DFT results

compound & system & functional & remark & monolayer thickness (from the uncoated surface's top atom to the molecules', not counting H) [Å] \\
\hline
bare Cu(111) & ordered monolayer of the carboxylic acid C19H38O2 (R-COOH → RCOO* + ½ H2, R = octadecyl), 3.64 molecules per nm², 1 per cell & rev-vdW-DF2 & this kind of calculation missed its lab check & 16.9 \\
hydroxylated (0001) surface of α-Al2O3 with a bridging OH coverage of 15.3 per nm² & ordered monolayer of the aminosilane C15H35NSi (O-H* + R-SiMe2(NMe2) → O-SiMe2R* + HNMe2, R = undecyl), 3.41 molecules per nm², 2 per cell & rev-vdW-DF2 & this kind of calculation missed its lab check & 11.2 \\